1. AlMe3 adsorbed on α-cristobalite SiO2(101) with 4.9 NH2 per nm², coverage 0.61 per nm², intact: rev-vdW-DF2//r2SCAN+rVV10 (remark: not checked against measurements; counts from the monomer, though the vapour can be largely dimers; the surface is metastable, as it has a lower form) adsorption energy, negative when adsorption is favourable -1.36 eV